Calculated properties

Calculations on N replacing one Si atom near the interface of the HfO2/Si(001) stack after H addition (1.8 Å into the Si from interface 1, the upper (001) face of Si against HfO2) with r2SCAN meta-GGA (remark: one site in one model; one charge is only metastable; includes a wider rearrangement of the stack; its depth differs with its charge; the same calculation in HSE06 missed its lab check) yield an energy of the 0/-2 charge transition level above the valence-band maximum of silicon of 1.04 eV.

Calculations on C on Si's site with added H (charge 0; spin moment 1 μB; 3.1 Å into the Si0.75Ge0.25 from the Si0.75Ge0.25/SiO2 interface at the channel's upper face; nearest its centre are C at 0.6 Å, H at 0.6 Å and Si at 2.1 Å) in a stack of HfO2/SiO2 on strained Si0.75Ge0.25(001) with the in-plane lattice constant of Si with PBEsol on HSE06 geometries (remark: atoms' shifts narrowly missed their lab check; one small model of the interface; the alloy is an ordered stand-in) yield a mean initial-state Si 2p core-electron binding energy shift (ΔCEBE) induced by the defect on 3 atoms lying 2.1 Å from its centre of 0.44 eV, a defect-induced Si 2p core-level binding-energy shift without final-state effects, for an individual atom 2.8 Å from the defect centre of -0.18 eV, a defect-induced Ge 2p core-level binding-energy shift without final-state effects, for an individual atom 3.6 Å from the defect centre of 0.03 eV, a mean initial-state Si 2p core-electron binding energy shift (ΔCEBE) induced by the defect on 2 atoms lying 3.7 Å from its centre of 0.11 eV, a defect-induced Ge 2p core-level binding-energy shift without final-state effects, for an individual atom 3.7 Å from the defect centre of 0.01 eV and a defect-induced Ge 2p core-level binding-energy shift without final-state effects, for an individual atom 3.8 Å from the defect centre of 0.02 eV.

Calculations on an O vacancy with added F near the Al2O3/As-terminated In0.5Ga0.5As(001) interface (2.8 Å into the amorphous Al2O3 from interface 1, the upper As-terminated (001) face of In0.5Ga0.5As against Al2O3) with r2SCAN meta-GGA (remark: one site in one model; not checked against measurements) yield an energy gain upon attaching an isolated fluorine atom with the electron chemical potential at the VBM of In0.5Ga0.5As of 6.35 eV, an energy gain on capture of a neutral F atom from vacuum (Fermi level at the centre of the In0.5Ga0.5As gap, positive if exothermic) of 6.26 eV and an Eb vs. free F atom (EF = Ec of In0.5Ga0.5As, > 0 if bound) of 6.16 eV.

Calculations on cyclo[CH2CHCHCHCHCH] adsorbed on Ru/Si-terminated CsCl-type RuSi(110) precovered with 14.4 Si per nm² (0.97 nm² cell) with RPBE//rev-vdW-DF2 (remark: the same calculation in rev-vdW-DF2 missed its lab check on clean surfaces) yield a reaction energy of formation from gaseous CH4 and gaseous H2 of 7.52 eV and a weakening of adsorption relative to the clean surface (positive if weaker) of -0.11 eV.

Calculations on the reaction Ir(hfac)(CO)2(g) + 5/2 H2(g) + 5 O2(g) → Ir(s) + 7 CO2(g) + 6 HF(g) (hfac: hexafluoroacetylacetonate) with ωB97M-V with measured sublimation enthalpies (remark: this method missed its lab check) yield a heat of reaction at 298 K (ΔH) of -25.25 eV.

Calculations on an O atom (neighbours Ga at 1.84 Å (which has 4 O), In at 2.09 Å (5 O), Ga at 2.19 Å (5 O)) in amorphous In-Ga oxide (In:Ga = 1:1) (defect-free, quenched sample 8, 1 eV broadening, energy scale calibrated to ZnO's measured peak) with r2SCAN with a full core hole (remark: not checked against measurements; a learned potential made the glass) yield a peak absorption cross section at the oxygen K edge (1st peak out of 5) of 1.04 Mb, an O K-edge XAS intensity at the top of peak 2 of 5 (as a cross section) of 0.67 Mb, an O K-edge XANES peak cross-section (peak 3 of 5) of 0.65 Mb, an O K-edge NEXAFS peak height (absolute cross section, 4th of 5 peaks) of 0.71 Mb and an O K-edge NEXAFS peak height (absolute cross section, 5th of 5 peaks) of 0.54 Mb.

Calculations on the third transition state in the aqueous oxidation of the Ge-Si bond of Ge(SiH3)(OH)F-SiH3 (a cluster model of SiGe) by H2O2 (3 further explicit waters, etchant at 1 mol/L, multistep oxidation; at this point: Ge-O forms, O-O breaks and 3 H transfers) with B3LYP-D4/C-PCM yield a d(Ge–Si) for the bond to the leaving group of 4.500 Å, an imaginary frequency magnitude of 410 cm^-1, a forming Ge–O bond distance of 2.476 Å and a ∠(incoming group···central atom–leaving group) of 28 degrees.

With r2SCAN+rVV10, we obtain for the reaction La-O-H* + SiCl4 → La-O-SiCl3* + HCl (next cycle's ligand exchange; following O-H* + LaCp3 → O-La(C5H5)2* + CpH and then O-La(C5H5)2* + H2O → O-La(C5H5)(OH)* + CpH and then O-La(C5H5)(OH)* + H2O → O-La(OH)2* + CpH; the grafted La is bonded to two O and two OH of the surface) on α-cristobalite SiO2(101) with a single-silanol surface concentration of 4.9 × 10¹⁴ cm⁻² (1.63 nm² cell) (remark: this method missed its lab check on barriers; a lower path may exist; the starting surface has a lower form) a ΔE‡ from an intermediate of 0.56 eV, a barrier height measured from the separated reactants of -0.91 eV, a reverse activation barrier from an intermediate of 0.99 eV and an overall Ea (max. rise from any state to a later state, incl. desorption) of 0.90 eV.

Calculations on Be-substituted GaAlAs2 (P-4m2, 12.5% of the Al sublattice, dopant concentration 1.4×10²¹ cm⁻³) (ordered alloy, periodic array of neutral dopants, at the undoped r2SCAN lattice, no spin-orbit coupling) with r2SCAN meta-GGA (remark: the same calculation in HSE06 missed its lab check) yield a rigid-band blue shift of the absorption edge of the undoped host at the same hole density of 0.392 eV, a m_opt (pristine host, rigid-band model, equal hole density) of 0.510 m_e and an unscreened Drude plasma frequency of the pure host with equivalent rigid-band hole doping of 1.92 eV.

With r2SCAN+rVV10, we obtain for a freestanding polar orthorhombic (Pmn2_1) HfO2 (101) slab with 6 cation layers (indexed on a 3.4 × 5.1 × 3.8 Å cell, with 1 H2O taken up on each face per 26 Å² cell, faces named by its polarization as cut) (remark: not checked against measurements; the film left that phase as it relaxed, and what it became depends on the search) a d_1,2 (cation layers numbered from the P+ surface) of 2.609 Å, a d_2,3 (cation layers numbered from the P+ surface) of 2.601 Å, a d_3,4 (cation layers numbered from the P+ surface) of 2.593 Å, a d_4,5 (cation layers numbered from the P+ surface) of 2.595 Å and a d_5,6 (cation layers numbered from the P+ surface) of 2.581 Å.

Calculations on the Sc–Li complex (ScGa–LiGa) in wurtzite GaN (charge -2, Cs symmetry, local vibrational mode: the 2nd highest of 9, mostly of atoms other than the defect's Li) with RPBE at r2SCAN's lattice (remark: may lie within the host's longitudinal optical band) yield a harmonic wavenumber ν̃ of 740 cm^-1.

Calculations on H-covered Ag(111) at a coverage of 13.9 H atoms/nm², starting from the clean surface (0.86 nm² cell) with rev-vdW-DF2//r2SCAN+rVV10 (remark: r2SCAN+rVV10 missed its lab check on level shifts) yield a work function of 5.06 eV and a work function change relative to the unmodified surface of 0.33 eV.

Calculations on gaseous RuCl3(NH2) (name: amidotrichlororuthenium) with binary-encounter-Bethe (BEB) theory on G0W0 levels//ωB97X-D3(BJ) (remark: not checked against measurements) yield a 70 eV total electron ionisation (EI) cross-section of 19.0 Å², a 100 eV total electron ionisation (EI) cross-section of 18.3 Å², a 200 eV total electron ionisation (EI) cross-section of 14.4 Å², a 500 eV total electron ionisation (EI) cross-section of 8.43 Å² and a 1000 eV total electron ionisation (EI) cross-section of 5.09 Å².

With ωB97M-V/C-PCM//B3LYP-D4, we obtain for the reaction in water of the H2F3⁻ anion with the silicon nitride model compound Si(NH2)2(OH)-NH2 to break the Si–N bond (3 further explicit waters, etchant at 1 mol/L, associative path) (remark: this method missed its lab check; the change with temperature is unreliable; ωB97M-V's Si-N barriers are far below those from measured etch rates) a base-10 logarithm of the per-bond Eyring rate in s⁻¹ at 80 °C and an etchant concentration of 1 mol L⁻¹ of 7.0.

With r2SCAN meta-GGA, we obtain for a Zn atom (bonded to 4 O at 1.92 to 2.00 Å) (the higher in coupling of 2 such) in amorphous indium-zinc oxide (1:3 In:Zn) (defect-free, quenched sample 7) (remark: such values missed their lab check; a learned potential made the glass) a zinc-67 quadrupolar coupling C_Q of 16.9 MHz and a ηQ of 0.69.

Calculations on adsorbed CH3CNHCH3 on Co/Si-terminated CoSi2(110) with optB88-vdW//rev-vdW-DF2 (remark: the same calculation in rev-vdW-DF2 missed its lab check) yield a formation energy E_f with respect to gaseous CH4, NH3 and H2 of 2.17 eV.

With r2SCAN+rVV10, we obtain for initially bare 4H-SiC(11-20), after adsorbing 3.7 Br per nm² (1.07 nm² cell) (remark: this method missed its lab check on level shifts) a shift of the vacuum level from the unmodified surface, relative to the potential deep in the slab of 0.40 eV.

With harmonic transition-state theory on optB88-vdW//rev-vdW-DF2, we obtain for the reaction AlH(CH3)2* → AlH(CH3)* + CH3* on Al-terminated Al3Ti(110) precovered with 3.6 N(CH3)2 per nm² (1.4 nm² cell) (remark: the same calculation in rev-vdW-DF2 missed its lab check on clean surfaces' barriers; the saddle has no imaginary mode on a rigid slab; the layer rearranges into a higher form than its reference, and a lower one may exist; any barrier to entering the layer is left out) a log10 of the probability of reaction per impinging gas molecule at 300 °C, provided the layer does not block it of 0.0.

With r2SCAN ΔSCF on r2SCAN+rVV10 geometries, we obtain for an F atom (bonded to C) of intact adsorbed CH2F2 on Ru(0001), with a quarter layer of O in hcp hollows (2×2) (coverage 0.99 per nm²) (remark: not checked against measurements) a F 1s binding energy shift relative to F bonded to C in gas-phase CH2F2 (work function of the adsorbate-free surface added) of -0.93 eV, a F 1s BE shift, initial-state part (adsorbate-free surface WF added, reference: F bonded to C in gas-phase CH2F2) of 0.87 eV and a F 1s BE shift due to final-state effects, referenced to F bound to C in CH2F2 vapor (WF of the adsorbate-free surface added to the BE) of -1.80 eV.

Calculations on gaseous Re(O)Me (name: methyloxorhenium) with G0W0@ωB97X-D3(BJ)//ωB97X-D3(BJ) (remark: not checked against measurements) yield an IE of occupied level 1, numbered from the top with degenerate levels merged of 7.8 eV, an IE of occupied level 2, numbered from the top with degenerate levels merged of 8.6 eV, an IE of occupied level 3, numbered from the top with degenerate levels merged of 8.8 eV, an IE of occupied level 4, numbered from the top with degenerate levels merged of 9.4 eV, an IE of occupied level 5, numbered from the top with degenerate levels merged of 11.3 eV and an IE of occupied level 6, numbered from the top with degenerate levels merged of 11.8 eV.

With HSE06 on r2SCAN+rVV10 geometries, we obtain for antipolar orthorhombic (Pbca) ZrO2 with Sc on 6.25% of the cation sites and Cl on 3.12% of the anion sites (stress-free, one quasi-random Zr30Sc2O62Cl2 cell) (remark: not checked against measurements) a highest occupied level relative to that of the polar Pca2_1 phase, aligned at the anions of -0.07 eV and a conduction band minimum relative to that of the polar Pca21 phase (aligned at the anions) of -0.13 eV.

With r2SCAN + transition-state theory with a kT/h prefactor, we obtain for a germanium dangling bond back-bonded to three oxygen atoms near the interface of GeO2 with Ge(001) (3.7 Å into the amorphous GeO2 from interface 2, total charge 0, reaction: Ge-H + NH3 → Ge-NH2 + H2) (remark: one path at one site in one model; the bonds that change differ from those named; more than one step, with one saddle converged; not checked against measurements) a log10 of the ZPE-corrected forward rate constant in s⁻¹ at 125 °C of -2.1 and a log10 of the ZPE-corrected forward rate constant in s⁻¹ at 400 °C of 4.3.

Calculations on monoclinic (P21/c) ZrO2 with Se on 3.12% of the anion sites (stress-free, Zr32O62Se2 cell) with HSE06 on r2SCAN+rVV10 geometries (remark: not checked against measurements) yield a computed band gap (counting any defect levels) of 3.70 eV.

With optB88-vdW on rev-vdW-DF2 geometries, we obtain for an ordered monolayer of the phosphonic acid C4H11O3P (R-PO(OH)2 → RPO3H* + H*, R = butyl, H* on a surface anion) on clean AlN(10-10) surface (remark: not checked against measurements; a small difference, which magnifies errors; at one density or more, protons moved, so the layer isn't quite the equation's product) a grafting energy per additional molecule between grafting densities of 2.59 and 3.24 nm⁻² (negative = favourable) of -7.2 eV.

With r2SCAN+rVV10//rev-vdW-DF2, we obtain for the reaction AlH(Cp)* → Al(Cp)* + H* on Al-terminated D023-ZrAl3(110) (remark: the same calculation in rev-vdW-DF2 missed its lab check) an energy barrier for the surface reaction from the adsorbed initial state of 0.16 eV.

Calculations on polar orthorhombic (Pca21) Hf0.5Zr0.5O2 with Sc on 12.5% of the cation sites and compensating vacancies on 3.12% of the O sites (clamped to the polar phase's (111) plane at -2% biaxial strain, in its own lowest orientation, one quasi-random Hf14Zr14Sc4O62 cell) with HSE06 on r2SCAN+rVV10 geometries (remark: not checked against measurements; the polar phase is strongly distorted; the best-oriented polar phase is strongly distorted) yield a ΔE relative to the polar Pca2_1 film of -0.3 meV per formula unit.

With rev-vdW-DF2, we obtain for adsorbed H on CH3-precovered (7.6 nm⁻²) Ni-terminated δ-Ni2Si(100) (cell axes ordered b < a < c) (1.05 nm² cell) (remark: the search may have missed a lower arrangement of the layer) a net charge of the adsorbed species by Bader analysis of -0.22 e, a work function shift upon adsorption of -0.01 eV and a harmonic ν_max of the adsorbate of 1355 cm^-1.

With r2SCAN meta-GGA, we obtain for an O atom (bonded to 3 Ga at 1.87 to 1.93 Å) (the lower in coupling of 2 such) in amorphous Ga-Zn oxide (Ga:Zn = 2:1) (defect-free, quenched sample 6) (remark: such values missed their lab check; a learned potential made the glass) a C_Q(¹⁷O) of 5.93 MHz and a ηQ of 0.46.

Calculations on SiCl4(ads) → SiCl3(ads) + Cl(ads) on Si-terminated Mo3Si(110) at an Cl precoverage of 7.4 nm⁻² (1.35 nm² cell) with r2SCAN+rVV10//rev-vdW-DF2 (remark: the same calculation in rev-vdW-DF2 missed its lab check on clean surfaces' barriers; the layer rearranges into a higher form than its reference, and a lower one may exist) yield an energy barrier for the surface reaction from the adsorbed initial state of 1.91 eV and a transition-state level on the energy profile, with the gas-phase reactant as zero of 1.54 eV.

Calculations on SiHCl3* → SiCl3* + H* on Cl-precovered, Si-terminated tetragonal MoSi2(112) (8.1 Cl/nm²) (1.24 nm² cell) with r2SCAN+rVV10//rev-vdW-DF2 (remark: the same calculation in rev-vdW-DF2 missed its lab check on clean surfaces' barriers; the layer has a lower arrangement that the search missed; the surface itself rearranges; the layer rearranges into a higher form than its reference, and a lower one may exist; may include a further rebuilding of the surface) yield a transition-state level on the energy profile, with the gas-phase reactant as zero of 2.06 eV.

Calculations on the aqueous cleavage of the Si-N bond of Si(NH2)3-NH2 (a cluster model of silicon nitride) by HF (2 further explicit waters, etchant at 1 mol/L, associative path) with ωB97M-V/SMD//B3LYP-D4 (remark: this method missed its lab check; the change with temperature is unreliable; ωB97M-V's Si-N barriers are far below those from measured etch rates) yield a Δ‡G at 80 °C (greatest increase from the reactants or any preceding local minimum) of 13.4 kJ mol⁻¹ and a base-10 logarithm of the per-bond Eyring rate in s⁻¹ at 80 °C and an etchant concentration of 1 mol L⁻¹ of 10.9.

With r2SCAN+rVV10 on rev-vdW-DF2 geometries, we obtain for an ordered monolayer of the carboxylic acid C12H24O2 (R-COOH → RCOO* + ½ H2, R = undecyl) on bare (111)-oriented rhodium surface (remark: this kind of calculation missed its lab check) a SAM packing density with the lowest energy per adsorbate (4.02 vs 4.6 vs 5.36) of 4.02 molecules/nm².